Computed values

crystal	case	theory	remark	¹⁷O QCC (C_Q) [MHz]
low-density amorphous InGaZnO4 (5.24 g/cm³)	O atom (bonded to 1 Ga and 2 Zn; 2.99 Å from the defect) at an O vacancy holding one H (charge +1; as H on metal; the missing O was bonded to 1 In, 1 Ga and 1 Zn; nearest metals Ga at 1.5 Å, Zn at 2.4 Å, In at 3.3 Å, Zn at 3.4 Å and Zn at 3.4 Å)	HSE06 on r²SCAN geometries	such values missed their lab check; a learned potential made the glass	4.98